SnCe₂Br₈ in C2/m, monoclinic was studied in r2SCAN+rVV10, where its E_f equals -1.78 eV atom⁻¹.
Within r²SCAN, Fe₈Mo₃Nb in P3m1, trigonal is found to have an E_f of 0.09 eV atom⁻¹.
Within r2SCAN+rVV10, Sn₆SbAs₂Te₃ in C2/m, monoclinic is found to have an E_f of -0.14 eV atom⁻¹.
Within r²SCAN, AgCe₂Li₃S₆ in C2/m, monoclinic is found to have an E_f of -1.58 eV atom⁻¹.
GaY₆S₄ in Cmcm, orthorhombic was studied in r²SCAN, where its E_f equals -1.82 eV atom⁻¹.
InAg₂TlCl₆ in R3, rhombohedral was studied in r2SCAN+rVV10, where its E_f equals -1.08 eV atom⁻¹.
AlZn₂Ir₂NiTi₃ in Amm2, orthorhombic was studied in r²SCAN, where its E_f equals -0.67 eV atom⁻¹.
Within r2SCAN+U, NpNiNa₂O₆ in I4/mmm, tetragonal is found to have an E_f of -1.94 eV atom⁻¹.
Within r2SCAN+U, AlTi2O4 in I-4 is found to have an E_f of -3.07 eV atom⁻¹.
C30H36N2O2 in P-1 was studied in r2SCAN+rVV10, where its E_f equals -0.15 eV atom⁻¹.
HfLa₂CaAs₄ in P2/m, monoclinic was studied in r2SCAN+rVV10, where its E_f equals -1.52 eV atom⁻¹.
Pb in Fm3̄m, cubic was studied in r²SCAN, where its E_f equals 0.00 eV atom⁻¹.
AlMg₁₂Ca₁₆ in Cm, monoclinic was studied in r²SCAN, where its E_f equals -0.04 eV atom⁻¹.
Zn₁₅Ni₂Sr₂ in R3̄m, rhombohedral was studied in r²SCAN, where its E_f equals -0.18 eV atom⁻¹.
Within r²SCAN, Ga₂ZnHf in P4/mmm, tetragonal is found to have an E_f of -0.42 eV atom⁻¹.
Fe2RhCu in P4/mmm was studied in r²SCAN, where its E_f equals -0.04 eV atom⁻¹.
Within r²SCAN, GaCu₂NiSc₄ in R3̄m, rhombohedral is found to have an E_f of -0.43 eV atom⁻¹.
LuP₅O₁₄ in C2/c, monoclinic was studied in r²SCAN, where its E_f equals -2.52 eV atom⁻¹.
Li2AcPuF8 in I-4 was studied in r2SCAN+U, where its E_f equals -3.94 eV atom⁻¹.
Rh₅Mg₄Ge in P4/mmm, tetragonal was studied in r²SCAN, where its E_f equals -0.53 eV atom⁻¹.
Within r²SCAN, Cs8Au5H in I-4 is found to have an E_f of -0.27 eV atom⁻¹.
Within r²SCAN, YSe2 in P4/nmm is found to have an E_f of -1.79 eV atom⁻¹.
Within r2SCAN+rVV10, C₁₂H₂₄N₁₀O₈Zn in P1̄, triclinic is found to have an E_f of -0.42 eV atom⁻¹.
Within r2SCAN+rVV10, VAg₂BaSe₃S in P1, triclinic is found to have an E_f of -0.96 eV atom⁻¹.
Sr2NiH5 in I4mm was studied in r²SCAN, where its E_f equals -0.53 eV atom⁻¹.
Within r2SCAN+U, PdCoLa₂O₆ in R3̄, rhombohedral is found to have an E_f of -2.43 eV atom⁻¹.
Within r²SCAN, Gd₃LiS₄ in Pm3̄m, cubic is found to have an E_f of -2.20 eV atom⁻¹.
La12Y3In in P4/mmm was studied in r²SCAN, where its E_f equals -0.09 eV atom⁻¹.
Nb₂Ti₂Hf in P2₁/m, monoclinic was studied in r²SCAN, where its E_f equals 0.08 eV atom⁻¹.
Ga₅PtSc in P4/mmm, tetragonal was studied in r²SCAN, where its E_f equals -0.55 eV atom⁻¹.
Within r²SCAN, Pd3ZnAl2 in P4/mmm is found to have an E_f of -0.80 eV atom⁻¹.
Y₂BaF₈ in I4̄2m, tetragonal was studied in r²SCAN, where its E_f equals -4.29 eV atom⁻¹.